Computed values

Li2PdO3 (C2/m), (001) surface by r2SCAN => surface formation energy 1.0 J/m^2
Mn2Ni5Ge (010) (Pbam) by r2SCAN => surface formation energy 1.9 J/m^2
Hf3ZrO8 (11-1) (P2) by r2SCAN => surface formation energy 1.5 J/m^2
SrCaTi2O6 (001) (Cmcm) by r²SCAN+rVV10 => surface formation energy 1.4 J/m^2
In2TeS2 (101) (I41md) by r²SCAN+rVV10 (remark: may be polar) => surface formation energy 0.6 J/m^2
Zr2Co6C (311) (Fm-3m) by r2SCAN => surface formation energy 2.4 J/m^2
beta-dicalcium silicate (10-1) (P21/c) by r2SCAN => surface formation energy 0.9 J/m^2
LuMoO4 (11-1) (C2/c) by r2SCAN => surface formation energy 1.2 J/m^2
Ba3BiO (110) (Pm-3m) by r²SCAN+rVV10 => surface formation energy 0.5 J/m^2
alpha-quartz beryllium fluoride (11-22) (P3121) by r2SCAN => surface formation energy 0.8 J/m^2
Ca4Rh3 (C2/c), (11-2) surface by r2SCAN => surface formation energy 0.9 J/m^2
W2AlSi3 (101) (P4mm) by r2SCAN => surface formation energy 2.5 J/m^2